Simulation summary

Within rVV10, HfNiSi2 (Pmn21) is found to have a DOS within ~0.4 eV of E_F of 0.308 states/eV per atom.
Heusler Co2MnGa(110) surface (Fm-3m) (film thickness 6.0 Å) was studied in PBEsol, where its mean nearest-neighbor separation equals 2.384 angstrom, its vertical distance between the film's topmost and bottommost nuclei equals 4.273 angstrom and its shortest nearest-neighbor distance equals 2.331 angstrom.
Within PBEsol, InGa2As2Bi(11-20) surface (P3m1) (film thickness 6.4 Å) is found to have a conduction band minimum below the vacuum level of 4.4 eV.
ZrOS (P213) was studied in r2SCAN, where its VRH shear modulus G equals 58.42 GPa, its VRH-averaged elastic modulus E equals 154.2 GPa, its elastic constant C11 equals 216.7 GPa, its elastic constant C12 equals 105.7 GPa, its elastic constant C44 equals 60.46 GPa and its ν_VRH equals 0.320.
Within LDA, a 2D sheet of CoIrCl6 (C2) (2L) is found to have an ionization energy of 6.4 eV.
Within PBE, Co3NiSi8 (Pm-3m) is found to have a bulk modulus B of 174 GPa.
Rb3Bi(0001) surface (P63/mmc) (film thickness 5.8 Å) was studied in WC, where its ionization energy equals 1.3 eV.
Within PBE, L12 Pd3Fe(111) surface (film thickness 11.2 Å) is found to have a work function of 4.9 eV.
Within PBE, Cs4PBr(11-20) surface (R-3m) (film thickness 12.5 Å) (remark: doubtful: the gap is so narrow that the bands may be crossed or inverted) is found to have a calculated E_gap of 0.1 eV.
Within MACE-MPA-0 (machine-learned potential), TiWSi4 (F222) is found to have a bulk modulus B of 215 GPa.
Within r2SCAN+D3(BJ), PI3 (R-3) is found to have a bulk modulus B of 8 GPa.
Within PBE, HfNbO4 (P21/c) is found to have a cell length a of 5.772 angstrom, a cell length b of 4.854 angstrom, a cell parameter along the c axis of 5.828 angstrom, a ρ of 7.471 g/cm3, a mean nearest-neighbor separation of 2.059 angstrom and an angle between the a and c axes of the conventional cell of 114.1 °.